Calculated properties

ωB97X-D3(BJ) run on the gas-phase insertion Ta(CH3)3Cl2 + SiF2 → Ta(SiF2CH3)(CH3)2Cl2 finished: Hirshfeld charge at the Ta center of the product = 0.57 e, Hirshfeld charge at the Si center of the product = 0.34 e